First-principles data

Task: estimate the DFT-r2SCAN result for the (11-20) surface of InAlPAs (R3m) (8.2 Å film) (remark: doubtful: it includes the strain energy of another functional's geometry).
Answer: surface energy per unit area 0.66 J m-2

Task: estimate the r2SCAN+rVV10 result for the (100) facet of Y$_2$Ni$_2$Ge (Immm) (8.2 Å film) (remark: doubtful: it includes the strain energy of another functional's geometry).
Answer: surface energy per unit area 1.61 J m-2

Q: What does DFT-PBE give for the (001) facet of anatase HfO$_2$ (13.1 Å film) (remark: doubtful: it includes the strain energy of another functional's geometry)?
A: The surface energy per unit area is 1.21 J m-2.

Q: What does BLYP give for the (11$\bar{2}$0) facet of MoRu (P$\bar{6}$m2) (9.6 Å film) (remark: doubtful: it includes the strain energy of another functional's geometry)?
A: The surface energy per unit area is 1.80 J m-2.

Task: estimate the DFT-PBE result for the (11$\bar{2}$0) facet of Ru$_2$NiCu (R$\bar{3}$m) (7.8 Å film) (remark: doubtful: it includes the strain energy of another functional's geometry).
Answer: surface energy per unit area 2.31 J m-2

Task: estimate the DFT-PBEsol result for the (11$\bar{2}$0) facet of PbSnSeTe (R3m) (8.9 Å film) (remark: doubtful: it includes the strain energy of another functional's geometry).
Answer: surface energy per unit area 0.32 J m-2

Task: estimate the PET-OMat-S (machine-learned potential) result for the (010) facet of ordered AlAs$_{0.5}$Sb$_{0.5}$ (Cm) (10.6 Å film).
Answer: surface energy per unit area 0.34 J m-2

Q: What does SevenNet-l3i5 (machine-learned potential) give for the (010) facet of Fe$_5$Ni (Cmmm) (12.1 Å film)?
A: The surface energy per unit area is 1.87 J m-2.

Task: estimate the PBE+D3(BJ) result for the (101) facet of CuO (P4$_2$/mmc) (7.7 Å film) (remark: doubtful: it includes the strain energy of another functional's geometry).
Answer: surface energy per unit area 0.99 J m-2

Task: estimate the PET-OMAD-S (machine-learned potential) result for the (100) surface of Nb2CTe (Imm2) (9.6 Å film).
Answer: surface energy per unit area 1.01 J m-2

Task: estimate the DFT-PBE result for the (11-20) surface of PbSnSe2 (R-3m) (6.5 Å film).
Answer: surface energy per unit area 0.46 J m-2

Q: What does PBE+U give for the (110) facet of anatase TiO$_2$ (6.7 Å film) (remark: doubtful: it includes the strain energy of another functional's geometry)?
A: The surface energy per unit area is 1.38 J m-2.
In the lab, TiO2 (anatase, I41/amd) shows a mean surface energy of 0.74 J/m² (anhydrous surface).

Q: What does PET-OMAD-S (machine-learned potential) give for the (010) facet of GeZrO$_4$ (Cmmm) (6.7 Å film)?
A: The surface energy per unit area is 0.92 J m-2.

Q: What does RPBE give for the (11$\bar{2}$0) facet of InBP$_2$ (R3m) (5.5 Å film)?
A: The surface energy per unit area is 0.01 J m-2.

Q: What does DFT-PBE give for the (100) facet of Cu$_2$CdTiS$_4$ (I$\bar{4}$2m) (10.9 Å film) (remark: doubtful: it includes the strain energy of another functional's geometry)?
A: The surface energy per unit area is 0.77 J m-2.

Q: What does DFT-PBEsol give for the (110) facet of MgCu (P4mm) (6.6 Å film)?
A: The surface energy per unit area is 1.09 J m-2.

Task: estimate the DFT (LDA) result for the (010) facet of PtPdSe$_2$S$_2$ (P2$_1$/c) (8.3 Å film).
Answer: surface energy per unit area 0.61 J m-2

Q: What does AM05 give for the (010) surface of InGaS3 (Cc) (13.3 Å film) (remark: doubtful: it includes the strain energy of another functional's geometry)?
A: The surface energy per unit area is 0.43 J m-2.

Q: What does DFT-PBEsol give for the (001) facet of SnOS (P2$_1$3) (11.5 Å film)?
A: The surface energy per unit area is 0.73 J m-2.

Q: What does DFT-r2SCAN give for the (010) surface of Ga3AlN4 (Cm) (8.0 Å film) (remark: doubtful: it includes the strain energy of another functional's geometry)?
A: The surface energy per unit area is 2.14 J m-2.

Task: estimate the DFT-PBE result for the (11-20) surface of RbLuSe2 (R-3m) (8.3 Å film).
Answer: surface energy per unit area 0.44 J m-2

Q: What does SevenNet-l3i5 (machine-learned potential) give for the (100) facet of WMnCo$_2$P$_2$ (Pmn2$_1$) (3.5 Å film)?
A: The surface energy per unit area is 2.14 J m-2.

Q: What does rigid-ion Morse (force field) give for the (100) facet of alpha-cristobalite SiO$_2$ (P4$_1$2$_1$2) (5.0 Å film)?
A: The surface energy per unit area is 1.79 J m-2.
In experiments on SiO2 (phase not stated), the mean surface energy is 0.287 J/m² (surface free energy in vacuo).

Q: What does EAM (force field) give for the (10$\bar{1}$1) facet of AgAl (R$\bar{3}$m) (7.7 Å film)?
A: The surface energy per unit area is 1.05 J m-2.